C2H5 on Ir(111) with 1.9 preadsorbed MeCp ligands per nm² (A = 1.61 nm²) was studied in rev-vdW-DF2, where its net adsorbate charge (Bader partitioning of the electron density) equals -0.15 e, its work-function difference between the surface with and without the adsorbate equals -0.10 eV and its highest harmonic wavenumber of the adsorbate equals 2959 1/cm.

Within rev-vdW-DF2, HCO adsorbed on CO-precovered Ru(10-15) with 8.9 CO per nm² (A = 1.35 nm²) (remark: the layer rearranges into a higher form than its reference, and a lower one may exist; the search may have missed a lower arrangement of the layer) is found to have a net adsorbate charge (Bader partitioning of the electron density) of -0.73 e, a work-function difference between the surface with and without the adsorbate of -0.10 eV and a highest harmonic wavenumber of the adsorbate of 2064 1/cm.